Computed values

TiCd (space group P4/nmm)
functional: r2SCAN
net magnetic moment μ: 0.0 μ_B/atom

TlLuSe$_2$ (space group R-3m)
functional: r²SCAN+rVV10
net magnetic moment μ: 0.0 μ_B/atom

LaOBr$_3$ (space group Cmc2$_1$)
functional: HSE06
theoretical E$_g$: 2.6 eV

Cs$_2$KRhF$_6$ (space group Fm-3m)
functional: r²SCAN+rVV10
maximum phonon frequency ω$_{max}$ at the Gamma point (no NAC): 547 1/cm
wavenumber of the most intense Raman band: 191 1/cm
Raman scattering efficiency of the strongest peak above 50 cm⁻¹: 54.0 10⁻⁹ per cm and steradian
Raman efficiency summed over all non-longitudinal modes above 50 cm⁻¹: 132.3 10⁻⁹ per cm and steradian
area of the strongest Raman peak normalized to the total area above 50 cm⁻¹ (LO phonons omitted): 41 %

Li$_2$PtSi (space group P4/nmm)
functional: r2SCAN
crystal density: 7.25 g cm⁻³
decomposition energy (negative if stable): 147 meV/atom
crystal binding energy relative to isolated atoms: 3.95 eV per atom
Fermi-level density of states: 0.31 per eV per atom

CsHgBr$_3$ (space group Pmm2)
functional: r²SCAN+rVV10
formation energy: -1.2 eV per atom

Cs$_2$ZrH$_4$F$_2$ (space group I4/mmm)
functional: r²SCAN+rVV10
mean atomic volume: 22 Å^3/atom

Li$_4$PdBi$_5$ (space group P4/mmm)
functional: r²SCAN+rVV10
formation energy: -0.3 eV per atom

LaAcO3 (space group P3m1)
functional: HSE06
theoretical min. direct gap: 5.39 eV

NaMgBO$_3$ (space group C2/m)
functional: r²SCAN+rVV10
formation energy: -2.5 eV per atom

CsUO3I (space group Cmcm)
functional: r2SCAN
net magnetic moment μ: 0.0 μ_B/atom

BiHgO$_2$I (space group P4mm)
functional: HSE06
theoretical min. direct gap: 2.96 eV

FeNi2P2 (space group P3m1)
functional: r2SCAN
mean atomic volume: 12 Å^3/atom

Ba3PbS4 (space group I4/mmm)
functional: r2SCAN
formation energy: -2.0 eV per atom

Yb$_2$Ge (space group Fm-3m)
functional: PBEsol, quasi-harmonic to first order
PBEsol coefficient of linear thermal expansion (CLTE) at room temperature, averaged over the three axes: 12.7 10⁻⁶/K
DFT-PBEsol average linear TEC in the range 300–1000 K: 12.5 10⁻⁶/K
average Grüneisen parameter at room temperature (PBEsol): 1.09
isochoric thermal pressure coefficient at room temperature calculated with the PBEsol functional: 1.68 MPa/K

HgZn$_4$Te$_5$ (space group Imm2), temperature: 300, bands: hse06, carriers: electrons, doping: 19
functional: AMSET (r²SCAN's bands fitted to HSE06's, with spin-orbit coupling)
electron mobility at room temperature (AMSET): 569 cm2/V·s
electron drift mobility along the second-best axis at room temperature from AMSET: 558 cm2/V·s
polar optical phonon (POP) fraction of intrinsic electron scattering at room temperature: 98 %
1/τ$_{POP}$ (electrons, pure crystal, 300 K): 27.4 per ps
electron mobility at n = 10¹⁹ cm⁻³ and 300 K (AMSET): 629 cm2/V·s
electrical conductivity at an electron concentration of 10¹⁹ cm⁻³ and 300 K (AMSET): 1008 S/cm